Simulation summary

Calculations on the (013) face of orthorhombic La5N4F in Immm (top layer half a plane of F, then La) with r²SCAN yield a γ_surf of 1.07 J/m².